Within r2SCAN+D4, C4H9NO4Te in No. 7 is found to have a formation enthalpy of -0.58 eV atom⁻¹.
Within PET-OMat-S (machine-learned potential), Zr3Hf3GeSi2 in No. 189 is found to have a formation enthalpy of -0.68 eV atom⁻¹.